When a nearest-neighbor $\mathrm{Si_{Al}}$–$\mathrm{Vac_{Al}}$ pair in zinc-blende AlAs [F$\bar{4}$3m, cubic] (most stable geometry for each charge state) is calculated with HSE06 (remark: it may have changed its form; not checked against measurements), the (-1/-2) transition level above the valence band maximum under -2% biaxial (001) in-plane strain, for the lowest-energy orientation is 1.081 eV.